First-principles data

crystal  symmetry  system  experiment  functional  result
Cu2ZnSnS4  P-42c, no. 112  -  Cu2ZnSnS4 (tetragonal): density 4.55 g/cm³ (calculated from X-ray cell)  r2SCAN  cell parameter a 5.413 Å; unit-cell parameter c 10.82 Å; ρ 4.603 g/cc; average nearest-neighbor distance 2.320 Å
Ag3PS4  Pmn21, no. 31  -3.6% axial strain in the [010] direction  -  r2SCAN  me* 0.24 m_e
K2Te5  C2/m, no. 12  -  -  PBEsol  ΔEf -0.50 eV/atom
Zr3TiS8  P-43m, no. 215  -  -  HSE12  me* 0.89 m_e